First-principles data

BiLaNa2Te4 in P2/m, La_{Na}^× (site 2 of 2), 32-atom cell, from the pure elements by GAM (remark: doubtful: it includes the strain energy of another functional's geometry) => E_f 0.07 eV
AsMnRh in P6_3mc, As_{Mn}^×, 36-atom cell, from the pure elements by DFT-PBEsol => E_f 0.95 eV